Computed values

S on O's site next to Zn on Ga's site in beta-Ga2O3 in C2/m (charge +1, on the O site with 3 Ga at 1.84 to 1.94 Å and the Ga site with 6 O at 1.94 to 2.07 Å, atom: O with 1 S at 1.71 Å and 2 Ga at 1.96 to 2.18 Å, 1.7 Å from the defect) was studied in PBEsol ΔSCF on r2SCAN geometries (remark: such values missed their lab check), where its core-level O 1s binding-energy shift (relative to the same site in the perfect crystal) equals 1.88 eV and its core-level O 1s binding-energy shift (relative to the mean over O's sites in the perfect crystal) equals 1.66 eV.
Within HSE06, Mo on Zn's site in wurtzite ZnO in P63mc (charge +2, spin 1, about C3v symmetry, nucleus: Mo with 5 O at 1.91 to 2.19 Å, part of the defect and with the most spin) (remark: transition-metal guests' couplings missed their lab check; the orbital term is left out, and may be large) is found to have a principal ⁹⁵Mo hyperfine value (smallest in size) of 59.1 MHz, a principal ⁹⁵Mo hyperfine value (middle in size) of 106 MHz, a principal ⁹⁵Mo hyperfine value (largest in size) of 106 MHz and a core-polarization part of the isotropic ⁹⁵Mo hyperfine coupling of 17.9 MHz.
P replacing Mo at the coincidence interface between tetragonal MoSi2 (110) and β-phase Si3N4 (0001) (Γ = 1/0.53 atoms/nm², 3:1 interface supercell, twisted by 29.9°, Si3N4 lattice strained 3.1% and 2.8%) was studied in RPBE (remark: the same calculation in r2SCAN missed its lab check; an idealized interface, with no sites tried inside the Si3N4; the fracture surfaces are metastable; holds only for this coverage, as the guest rebuilds the face; includes a transfer of charge that parted faces wouldn't have), where its Rice-Wang change in the work of separation per solute atom (negative if embrittling) (solute on the Si3N4 fracture surface) equals 0.05 eV.
The band of the Mo-Cl stretch of Cl bonded to Mo (mixed with the Hf-O stretch of O bonded to Hf and Mo; one mode per cell) at the reacting site before the step O-H* + O-MoO2Cl* → (O)2MoO2* + HCl (earlier: MoO2Cl2 binds at O-H and loses Cl as HCl) on hydroxylated m-HfO2(-111) with 2.3 terminal and 2.3 bridging OH groups per nm² (1.3 nm² per periodic cell) was studied in r2SCAN+rVV10 (remark: other bonds also changed, which the equation doesn't show), where its mean length of the stretching bonds equals 2.270 Å, its Cartesian force constant between the bond's two atoms (along the bond) equals 13.8 eV/Å² and its share of the named motion in the band equals 63 %.
A B-for-C substitution next to a H interstitial defect (B_C–H_i) in 3C-silicon carbide in F-43m (3C polytype, charge +1, spin 1/2, about C2v symmetry, nucleus: Si with 1 H at 1.72 Å, 3 C at 1.84 to 1.89 Å and 1 B at 2.03 Å, 2.03 Å from the atom with the most spin, mean of 2 alike) was studied in PBEsol on HSE06 geometries (remark: probably depends on the cell's size), where its net spin on the atom (in its Voronoi cell) equals 0.004 electrons.
missing O atom with F added, near the boundary of amorphous Al2O3 on amorphous InGaZn4O7 (6.4 Å deep in a-InGaZn4O7, measured from interface 1) was studied in HSE06 (remark: one site in one model; a lower structure may be missing; not checked against measurements), where its binding energy (positive if bound) relative to interstitial F 7.0 Å into the amorphous InGaZn4O7 (Fermi level at the VBM of amorphous InGaZn4O7) equals 1.40 eV.
Within r2SCAN on HSE06 geometries, an Au-for-Ga substitution (Au_Ga) in cubic gallium arsenide (charge +1, spin 3/2, about C3v symmetry, nucleus: As with 3 Ga at 2.46 to 2.47 Å and 1 Au at 2.53 Å, 2.53 Å from the atom with the most spin) (remark: the ground state is unsure; the isotropic part lacks core polarization; in a test radical the isotropic part was over 25% off the all-electron value) is found to have an isotropic ⁷⁵As hyperfine coupling a of 44.5 MHz and an axial ⁷⁵As hyperfine coupling b (A∥ = a + 2b) of 32.5 MHz.
the gas-phase reaction Hf(MeCp)2(CH3)2 + SiH(NH2)3 → HfH(MeCp)(CH3)2 + Si(NH2)3(cyclo[C(CH3)CHCHCHCH]) (second reactant: a molecular model of a hydride on nitride; surface modeled: silicon nitride) was studied in r2SCAN-D4//ωB97X-D3(BJ) (remark: not checked against measurements), where its reaction enthalpy at 298 K equals 185.5 kJ/mol.
Within PBE0-D3(BJ)//ωB97X-D3(BJ), the gas-phase dissociative electron attachment e⁻ + SbCl2(NHtBu) → SbCl(NHtBu)⁻ + Cl (remark: not checked against measurements) is found to have a thermochemical threshold energy at 0 K of 2.04 eV.
F on O's site next to Sc on Hf's site in HfZrO4 in Pc (polar orthorhombic phase, Hf and Zr in alternate (001) planes, charge -1, spin 1/2, on the O site with 2 Hf and 1 Zr at a mean 2.11 Å, about C1 symmetry, nucleus: Zr with 7 O at 2.06 to 2.26 Å, 3.52 Å from the atom with the most spin) was studied in PBEsol on HSE06 geometries, where its net spin on the atom (in its Voronoi cell) equals 0.033 electrons.
A Co-for-Al substitution (Co_Al) in α-aluminum oxide in R-3c (total magnetic moment 2 μB for q = 0 and 3 μB for q = -1, metastable configuration at q = 0) was studied in DD-r2SCAN (remark: a lower electronic state was found), where its mass-weighted displacement ΔQ between the charge states (0/-1) equals 1.56 amu^½ Å and its largest displacement of an atom between the charge states (0/-1) equals 0.16 Å.
the gas-phase abstraction Sc(Me-amd)3 + H → Sc(CH3NC(CH3)NCH2)(Me-amd)2 + H2 (Me-amd: N,N'-dimethylacetamidinate) was studied in ωB97M-V//ωB97X-D3(BJ) (remark: this method missed its lab check on transition metals' reaction enthalpies), where its reaction enthalpy at 298 K equals -74.3 kJ/mol, its Gibbs energy of reaction at 100 °C and 1 bar equals -82.6 kJ/mol, its Gibbs energy of reaction at 200 °C and 1 bar equals -85.5 kJ/mol, its Gibbs energy of reaction at 300 °C and 1 bar equals -88.7 kJ/mol and its Gibbs energy of reaction at 400 °C and 1 bar equals -92.1 kJ/mol.
the elementary step CF* -> C* + F* on the Rh(100) surface was studied in optB88-vdW//rev-vdW-DF2 (remark: not checked against measurements), where its reaction energy (each species adsorbed separately) equals -0.43 eV.
A Cd-for-Ge substitution (Cd_Ge) in rutile germania (charge 0, spin 1, about D2h symmetry, nucleus: Ge with 6 O at 1.84 to 1.93 Å, 2.94 Å from the atom with the most spin, mean of 2 alike) was studied in HSE06, where its quadrupole coupling eQVzz/h of ⁷³Ge equals -27.0 MHz, its field-gradient asymmetry η equals 0.31, its net spin on the atom (in its Voronoi cell) equals -0.004 electrons, its net s spin on the atom (in its PAW sphere) equals -0.004 electrons, its net p spin on the atom (in its PAW sphere) equals -0.004 electrons and its net d spin on the atom (in its PAW sphere) equals 0.001 electrons.
The band of the rock of GeH3 bonded to Ir (mixed with the bend of IrH bonded to 9 Ir; 2 modes per cell) at the reacting site after the step GeH4 → GeH3* + H* on adsorbate-free Ir(111) (1.0 nm² per periodic cell) was studied in r2SCAN+rVV10 (remark: the product may have lower forms), where its share of the named motion in the band equals 75 %.
Within TASK, a Ga vacancy with added H near the interface of Al2O3 on GaN(0001) (0.8 Å into the GaN from interface 1, the Ga face, (0001), of GaN against Al2O3) (remark: one site in one model; includes a wider rearrangement of the stack; the same calculation in HSE06 missed its lab check) is found to have a transition level above valence band of GaN (+4/+3) of 0.39 eV, a transition level above valence band of GaN (+3/+2) of 0.79 eV and a transition level above valence band of GaN (+2/-1) of 0.84 eV.
Within optB88-vdW//rev-vdW-DF2, (CH3)2NNH2 on C6H6-precovered Mo(110) (1.7 C6H6/nm²) (slab cell with a surface area of 1.75 nm²) (remark: the same calculation in rev-vdW-DF2 missed its lab check on clean surfaces; the clean surface's cell may differ in width) is found to have a change in adsorption energy from the clean surface (positive if weaker) of 0.38 eV.
Within RPBE//r2SCAN+rVV10, the ligand transfer F* + HCOOH → HCOO* + HF, which hands HCOO to a top Hf atom (originally bonded to 6 F) on HfF4(100) (1.52 nm² cell) (remark: not checked against measurements; the product has a lower form) is found to have a reaction energy (from the separated reactants to the separated products) of 0.71 eV and a desorption energy of the gaseous product of 0.42 eV.
Within transition-state theory on r2SCAN+rVV10, the reaction Si-O + HCl → Si-Cl + H-O of one molecule with one Si-O bond in bond-switching model of amorphous SiO2 at normal density (one representative site, d(Si–O) = 1.62 Å, ∠Si–O–Si = 127°, attacked Si bound to 4 O, leaving O to 2 Si) (remark: not checked against measurements; the glass is a bond-switching model; the highest of 2 saddles; rough, as the saddle's unstable mode wasn't resolved; no tunnelling or back reaction) is found to have a log10 of the prefactor in s⁻¹ (including the zero-point term, 25 °C) of 10.6, a log10 of the rate constant in s⁻¹ (once the molecule is beside the bond, 400 °C) of -5.6, a log10 of the rate per bond in s⁻¹ (in equilibrium with the gas at 1 bar, 400 °C) of -10.2, a log10 of the prefactor in s⁻¹ (including the zero-point term, 400 °C) of 11.2, a log10 of the rate constant in s⁻¹ (once the molecule is beside the bond, 900 °C) of 1.8 and a log10 of the rate per bond in s⁻¹ (in equilibrium with the gas at 1 bar, 900 °C) of -3.6.
Within r2SCAN on r2SCAN+rVV10 geometries, a C atom (bonded to 2 H, C and Ga; C-C 1.52 Å, C-Ga 2.03 Å) of intact adsorbed GaEt3 on hydroxyl-covered monoclinic ZrO2(-111) with a bridging OH density of 4.5 × 10¹⁴ cm⁻² (coverage 0.75 × 10¹⁴ cm⁻²) (remark: a bond of the surface opens) is found to have a Bader charge of C (ground state) of -0.23 e, a Bader charge of C (with the core hole, counting its charge) of -1.14 e and an adsorbate's gain of Bader electrons with the core hole (which overstates the charge transfer) of 0.15.
A freestanding (110) thin film (t = 2.92 nm) of cubic platinum dialuminide in Fm-3m (14-monolayer film, J ∥ [1-10], 300 K) was studied in r2SCAN (remark: not checked against measurements), where its ballistic conductance per width (Fermi level shifted by -0.2 eV) equals 26.1 G₀/nm, its ballistic conductance per width (Fermi level shifted by -0.1 eV) equals 26.6 G₀/nm, its ballistic conductance per width (Fermi level shifted by +0.1 eV) equals 25.9 G₀/nm and its ballistic conductance per width (Fermi level shifted by +0.2 eV) equals 26.6 G₀/nm.
A Ga atom (bonded to 5 O; 3.19 Å from the defect) at interstitial H (charge -1; as a hydroxyl; nearest metals Ga at 2.4 Å, In at 2.8 Å, In at 3.0 Å, In at 3.2 Å and Ga at 3.2 Å) in amorphous multicomponent oxide with In, Ga and Zn cations in a mole ratio of 3:2:1 was studied in r2SCAN (remark: such values missed their lab check; a learned potential made the glass; it may ionize in a larger cell; metals trap two of the electrons, and in HSE06 such forms are almost never as stable as charge +1; includes a lasting rearrangement of the glass; the sign means little, as η is near 1), where its quadrupole coupling C_Q of ⁷¹Ga equals -23.4 MHz and its field-gradient asymmetry η equals 1.
An O atom (bonded to 4 In; 3.54 Å from the defect) at an O vacancy (charge +2; the missing O was bonded to 3 In; nearest metals In at 2.3 Å, In at 2.4 Å, In at 3.3 Å, In at 3.4 Å and In at 4.0 Å) in amorphous In2O3 was studied in HSE06 on r2SCAN geometries (remark: such values missed their lab check; a learned potential made the glass; includes a lasting rearrangement of the glass), where its quadrupole coupling C_Q of ¹⁷O equals 2.70 MHz.
Within r2SCAN, an O atom (bonded to 2 In and 2 Zn; 2.59 Å from the defect) at interstitial H (charge -1; as H on metal; nearest metals In at 1.8 Å, In at 1.9 Å, Zn at 2.7 Å, Zn at 3.4 Å and In at 3.4 Å) in amorphous multicomponent oxide with In, Ga and Zn cations in a mole ratio of 5:1:3 (remark: not checked against measurements; a learned potential made the glass; usually not the lowest form at this charge; includes a lasting rearrangement of the glass; without the cell's charged background, about 0.2 eV higher per unit of positive charge; with the core hole its sign may differ) is found to have an initial-state O 1s binding-energy shift (relative to its element's mean in the defect-free film) of 0.13 eV and an initial-state O 1s binding-energy shift (relative to the same atom without the defect) of -0.29 eV.